{"compound": "tetragonal Ba2HgSe2(001) slab", "space_group": "P4_2/mcm, no. 132", "method": "r2SCAN+rVV10", "surface energy γ [J/m2]": 0.2}
{"compound": "rhombohedral BaYS2(10-14) slab", "space_group": "R-3m, no. 166", "method": "PBEsol", "surface energy γ [J/m2]": 0.5}
{"compound": "Hf3TiGe7TcF32", "space_group": "Cm", "system": "(010) surface", "method": "r2SCAN+rVV10", "remark": "perhaps lowered by a distortion", "surface energy γ [J/m2]": 0.4}
{"compound": "MgSnBi2", "space_group": "I-42d", "system": "(110) surface", "method": "r2SCAN+rVV10", "surface energy γ [J/m2]": 0.5}
{"compound": "HfGe8Si3Se24", "space_group": "P1", "system": "(010) surface", "method": "r2SCAN+rVV10", "surface energy γ [J/m2]": 0.6}
{"compound": "tetragonal Nb4CoGa(102) slab", "space_group": "P4/mcc, no. 124", "system": "spin-paired calculation", "method": "r2SCAN", "surface energy γ [J/m2]": 2.6}
{"compound": "triclinic MnCoB2(001) slab", "space_group": "P-1, no. 2", "method": "r2SCAN", "surface energy γ [J/m2]": 2.2}
{"compound": "rhombohedral Hf2BN(01-15) slab", "space_group": "R-3m, no. 166", "method": "r2SCAN", "surface energy γ [J/m2]": 2.4}
{"compound": "Be4As2O", "space_group": "I-42d", "system": "(103) surface", "method": "r2SCAN+rVV10", "surface energy γ [J/m2]": 0.7}
{"compound": "orthorhombic FeCoB(211) slab", "space_group": "Ima2, no. 46", "method": "r2SCAN", "surface energy γ [J/m2]": 2.7}
{"compound": "PtGe2O6", "space_group": "P42/mnm", "system": "(101) surface", "method": "r2SCAN", "surface energy γ [J/m2]": 1.4}
{"compound": "Na3Ti3Mo4Si4N16", "space_group": "P3m1", "system": "(0001) surface", "method": "r2SCAN", "surface energy γ [J/m2]": 0.0}
{"compound": "trigonal ScZrCoAl3(20-21) slab", "space_group": "P-3m1, no. 164", "method": "r2SCAN", "surface energy γ [J/m2]": 1.8}
{"compound": "trirutile iron(II) tantalate(110) slab", "method": "r2SCAN+rVV10", "surface energy γ [J/m2]": 1.2}
{"compound": "hexagonal Zr5Bi3(10-10) slab", "space_group": "P6_3/mcm, no. 193", "method": "r2SCAN+rVV10", "surface energy γ [J/m2]": 1.2}
{"compound": "rhombohedral Li2HgSn2F12(01-12) slab", "space_group": "R-3, no. 148", "method": "r2SCAN+rVV10", "surface energy γ [J/m2]": 0.5}
{"compound": "MgZn2TeSe2", "space_group": "Cmc21", "system": "(010) surface", "method": "r2SCAN+rVV10", "surface energy γ [J/m2]": 0.5}
{"compound": "TiRhSi", "space_group": "Pnma", "system": "(111) surface", "method": "r2SCAN", "surface energy γ [J/m2]": 2.3}
{"compound": "Mg2Ti3O2N3", "space_group": "I4/mmm", "system": "(001) surface", "method": "r2SCAN", "surface energy γ [J/m2]": 1.1}
{"compound": "tetragonal Li3InSb2(110) slab", "space_group": "I-42d, no. 122", "method": "r2SCAN+rVV10", "surface energy γ [J/m2]": 0.6}
{"compound": "ScPtGe", "space_group": "Pnma", "system": "(100) surface", "method": "r2SCAN", "surface energy γ [J/m2]": 1.5}
{"compound": "2H-niobium disulfide(0001) slab", "method": "r2SCAN", "surface energy γ [J/m2]": 0.0}
{"compound": "monoclinic MoSb2S(10-1) slab", "space_group": "P2_1/m, no. 11", "method": "r2SCAN", "remark": "perhaps lowered by a distortion", "surface energy γ [J/m2]": 0.5}
{"compound": "tetragonal Mn3P(101) slab", "space_group": "I-4, no. 82", "method": "r2SCAN", "surface energy γ [J/m2]": 1.5}
{"compound": "hexagonal NaNbTe2(10-12) slab", "space_group": "P6_3/mmc, no. 194", "method": "r2SCAN", "surface energy γ [J/m2]": 0.5}
{"compound": "B2 YIr", "space_group": "Pm-3m", "system": "(221) surface", "method": "r2SCAN", "surface energy γ [J/m2]": 1.7}
{"compound": "rhombohedral Th3CO4(0001) slab", "space_group": "R-3m, no. 166", "method": "r2SCAN", "surface energy γ [J/m2]": 0.8}
{"compound": "orthorhombic MoGa2(010) slab", "space_group": "Cmcm, no. 63", "method": "r2SCAN", "surface energy γ [J/m2]": 1.4}
{"compound": "triclinic Zn8Be4Sn5Si7N24(-211) slab", "space_group": "P1, no. 1", "method": "r2SCAN", "remark": "may be polar", "surface energy γ [J/m2]": 2.0}
{"compound": "tetragonal MnNi2Pt3(111) slab", "space_group": "P4/mmm, no. 123", "method": "r2SCAN", "surface energy γ [J/m2]": 2.2}
{"compound": "tetragonal AgZn2GaO4(112) slab", "space_group": "I-42m, no. 121", "method": "r2SCAN", "surface energy γ [J/m2]": 1.1}
{"compound": "orthorhombic Mg3NiO4(100) slab", "space_group": "Cmmm, no. 65", "method": "r2SCAN+U", "surface energy γ [J/m2]": 1.1}